Calculated properties

Task: estimate the r²SCAN+rVV10 and r²SCAN result for TiZrS₆ (Pm, No. 6) (remark: signs depend on the cell's orientation).
Answer: piezoelectric modulus e31 -0.02 C/m², piezoelectric modulus e32 0.02 C/m², piezoelectric modulus e33 0.09 C/m² and piezoelectric modulus e35 0.00 C/m²

Q: What does r²SCAN+rVV10 and r²SCAN give for Ga₂MgTe₃Se (P1, No. 1) (remark: signs depend on the cell's orientation)?
A: The piezoelectric modulus e11 is -0.01 C/m², the piezoelectric modulus e12 is -0.01 C/m², the piezoelectric modulus e13 is -0.02 C/m², the piezoelectric modulus e14 is -0.07 C/m², the piezoelectric modulus e15 is -0.03 C/m² and the piezoelectric modulus e16 is 0.01 C/m².

Q: What does r²SCAN+rVV10 and r²SCAN give for ZnHgTe₂ (P4̄m2, No. 115) (remark: signs depend on the cell's orientation)?
A: The piezoelectric modulus e15 is -0.15 C/m² and the piezoelectric modulus e31 is -0.06 C/m².

Q: What does r²SCAN give for BeZnS₂ (Cm, No. 8) (remark: signs depend on the cell's orientation)?
A: The piezoelectric modulus e11 is 0.02 C/m², the piezoelectric modulus e12 is 0.01 C/m², the piezoelectric modulus e13 is 0.01 C/m², the piezoelectric modulus e15 is 0.00 C/m², the piezoelectric modulus e24 is 0.04 C/m² and the piezoelectric modulus e26 is 0.04 C/m².

Q: What does r²SCAN give for BiAlPt₂Zr₂ (I4̄2d, No. 122) (remark: signs depend on the cell's orientation)?
A: The piezoelectric modulus e14 is -0.06 C/m² and the piezoelectric modulus e36 is 0.02 C/m².

Q: What does r²SCAN give for magnesium gallium sulfide (MgGa₂S₄) (I4̄, No. 82) (remark: signs depend on the cell's orientation)?
A: The piezoelectric modulus e14 is -0.16 C/m², the piezoelectric modulus e15 is -0.02 C/m², the piezoelectric modulus e31 is -0.05 C/m² and the piezoelectric modulus e36 is -0.26 C/m².

Q: What does r²SCAN+rVV10 and r²SCAN give for Ag2HgSiTe3Se (Cm) (remark: signs depend on the cell's orientation)?
A: The piezoelectric modulus e31 is -0.05 C/m², the piezoelectric modulus e32 is -0.11 C/m², the piezoelectric modulus e33 is 0.08 C/m² and the piezoelectric modulus e35 is -0.08 C/m².

Task: estimate the r²SCAN+U and HSE06 result for SrFeRuO6 (P312) (remark: signs depend on the cell's orientation).
Answer: piezoelectric modulus e14 -0.13 C/m² and piezoelectric modulus e22 0.10 C/m²

Task: estimate the r²SCAN result for ScYGe₂O₇ (C2, No. 5) (remark: signs depend on the cell's orientation).
Answer: piezoelectric modulus e34 -1.08 C/m² and piezoelectric modulus e36 0.41 C/m²

Q: What does r²SCAN give for Ga₂Mg₃S₆ (R3, No. 146) (remark: signs depend on the cell's orientation)?
A: The piezoelectric modulus e11 is -0.08 C/m², the piezoelectric modulus e14 is 0.02 C/m², the piezoelectric modulus e15 is -0.18 C/m², the piezoelectric modulus e22 is 0.00 C/m², the piezoelectric modulus e31 is -0.17 C/m² and the piezoelectric modulus e33 is 0.23 C/m².

Q: What does r²SCAN+rVV10 and r²SCAN give for BeCdTe₂ (Pna2₁, No. 33) (remark: signs depend on the cell's orientation)?
A: The piezoelectric modulus e15 is 0.06 C/m², the piezoelectric modulus e24 is 0.04 C/m², the piezoelectric modulus e31 is 0.05 C/m², the piezoelectric modulus e32 is 0.05 C/m² and the piezoelectric modulus e33 is 0.00 C/m².

Q: What does r²SCAN give for Ga₂Se₂S (Cc, No. 9) (remark: signs depend on the cell's orientation)?
A: The piezoelectric modulus e31 is -0.08 C/m², the piezoelectric modulus e32 is -0.03 C/m², the piezoelectric modulus e33 is 0.12 C/m² and the piezoelectric modulus e35 is -0.10 C/m².

Task: estimate the r²SCAN+U and HSE06 result for MnMg₂SbO₆ (P1, No. 1) (remark: signs depend on the cell's orientation).
Answer: piezoelectric modulus e21 -0.01 C/m², piezoelectric modulus e22 -0.22 C/m², piezoelectric modulus e23 -0.13 C/m², piezoelectric modulus e24 0.00 C/m², piezoelectric modulus e25 -0.08 C/m² and piezoelectric modulus e26 0.12 C/m²

Q: What does r²SCAN+U and HSE06 give for TiYSi₂O₇ (C2, No. 5) (remark: signs depend on the cell's orientation)?
A: The piezoelectric modulus e34 is -0.58 C/m² and the piezoelectric modulus e36 is 0.41 C/m².

Task: estimate the r²SCAN+U+rVV10 and HSE06 result for rubidium manganese tribromide (RbMnBr₃) (P6₃cm, No. 185) (remark: signs depend on the cell's orientation).
Answer: piezoelectric modulus e15 -0.02 C/m², piezoelectric modulus e31 0.01 C/m² and piezoelectric modulus e33 -0.21 C/m²

Task: estimate the r²SCAN+rVV10 and r²SCAN result for BiCa₄SbO (I4mm, No. 107) (remark: signs depend on the cell's orientation).
Answer: piezoelectric modulus e15 -0.01 C/m², piezoelectric modulus e31 -0.04 C/m² and piezoelectric modulus e33 1.61 C/m²